{"formula": "Zr2CB", "sg": "P4mm", "xc": "vdW-DF-cx", "density of states within about 0.4 eV of the Fermi energy [states/eV per atom]": 0.388}
{"formula": "1T-palladium diselenide", "case": "+2% uniaxial strain along [0001], other dimensions held", "xc": "SCAN", "density of states within about 0.2 eV of the Fermi energy [states/eV per atom]": 0.355, "average band velocity magnitude at E_F [10⁵ m/s]": 4.704}
{"formula": "ZnSiPSb", "sg": "Cc", "case": "-1.5% biaxial strain in the (001) plane", "xc": "GGA-PBEsol", "energy relative to the unstrained structure [meV per atom]": 3.514, "mean in-plane stress (negative in compression) [GPa]": -1.707}
{"formula": "La2MgO2", "sg": "I4/mmm", "xc": "r²SCAN", "enthalpy of formation [eV atom⁻¹]": -2.4}